We ran PBEsol on a thin film exposing the (110) face of MgNbCo2 (t ≈ 9 Å, outermost Co atoms replaced with Ni) and found that its mean nearest-neighbour distance is 2.479 Å, its thickness excluding van der Waals radii is 6.732 Å and its minimum distance d_min from a substitution site to any atom in the rest of the slab is 2.422 Å. When a (100)-oriented tetragonal Sr2Ag2NiO2Se2 surface in I4/mmm (thickness t = 5.9 Å) is calculated with r2SCAN, the mean nearest-neighbour distance is 2.387 Å, the distance between the top and bottom atomic planes of the slab is 4.784 Å and the minimum interatomic distance is 1.966 Å. When the (0001) surface of MgCoO3 in R-3 (18.0 Å film) is calculated with r2SCAN, the mean nearest-neighbour distance is 1.880 Å, the distance between the top and bottom atomic planes of the slab is 15.74 Å and the minimum interatomic distance is 1.792 Å. We ran r2SCAN on a (10-10)-oriented hexagonal Hf3AuCu2Zn3 surface in P-62m (thickness t = 6.0 Å) and found that its mean nearest-neighbour distance is 2.594 Å, its distance between the top and bottom atomic planes of the slab is 4.533 Å and its minimum interatomic distance is 2.507 Å. We ran r2SCAN on the (110) surface of Sr2AgGa in P4/mmm (13.5 Å film) and found that its mean nearest-neighbour distance is 3.261 Å, its distance between the top and bottom atomic planes of the slab is 11.11 Å and its minimum interatomic distance is 3.162 Å. We ran PBEsol on a thin film exposing the (110) face of Co2PtAl3 (slab thickness of about 8 Å, indexed in the ordered cell, Al atoms nearest the surface replaced with Si) and found that its mean nearest-neighbour distance is 2.429 Å, its thickness excluding van der Waals radii is 5.893 Å and its minimum distance d_min from a substitution site to any atom in the rest of the slab is 2.382 Å. When the (010) surface of Sr2N2F in C2/c (4.2 Å film) is calculated with r2SCAN, the mean nearest-neighbour distance is 1.985 Å, the distance between the top and bottom atomic planes of the slab is 2.664 Å and the minimum interatomic distance is 1.307 Å. We ran r2SCAN on the (11-20) surface of Zr4AuGaN2 in P-6m2 (8.1 Å film) and found that its mean nearest-neighbour distance is 2.317 Å, its distance between the top and bottom atomic planes of the slab is 7.014 Å and its minimum interatomic distance is 2.086 Å. We ran r2SCAN on a (110)-oriented cubic LiMgPtSb surface in F-43m (thickness t = 9.1 Å) and found that its mean nearest-neighbour distance is 2.688 Å, its distance between the top and bottom atomic planes of the slab is 9.640 Å and its minimum interatomic distance is 2.613 Å. We ran PBEsol on a thin film exposing the (0001) face of Pt2Cu (t ≈ 13 Å, outermost Pt atoms replaced with Pd) and found that its mean nearest-neighbour distance is 2.606 Å, its thickness excluding van der Waals radii is 10.73 Å and its minimum distance d_min from a substitution site to any atom in the rest of the slab is 2.597 Å. When a thin film exposing the (100) face of KCuO2 (potassium cuprate(III)) (t ≈ 9 Å, outermost K atoms replaced with Cs) is calculated with PBEsol, the mean nearest-neighbour distance is 2.030 Å, the thickness excluding van der Waals radii is 7.522 Å and the minimum distance d_min from a substitution site to any atom in the rest of the slab is 2.698 Å. We ran r2SCAN on a (001)-oriented tetragonal ordered Mg0.5Zn0.5O surface in I41/amd (thickness t = 10.6 Å) and found that its mean nearest-neighbour distance is 2.095 Å, its distance between the top and bottom atomic planes of the slab is 8.613 Å and its minimum interatomic distance is 2.069 Å.